{"compound": "tetragonal Sr3LaSbTe3", "space_group": "P4/mmm, No. 123", "method": "HSE06 hybrid DFT", "computed band gap [eV]": 0.65}
{"compound": "orthorhombic CdIn2SiP4", "space_group": "Pmn21, No. 31", "method": "HSE06 hybrid DFT", "computed band gap [eV]": 2.14}
{"compound": "triclinic Lu15AgBi16O48 (lutetium silver bismuth oxide)", "space_group": "P1, No. 1", "method": "r2SCANh", "computed band gap [eV]": 3.23}
{"compound": "orthorhombic Rb2Na3InO4 (rubidium sodium indium oxide)", "space_group": "Pnnm, No. 58", "method": "HSE06 hybrid DFT", "computed band gap [eV]": 3.56}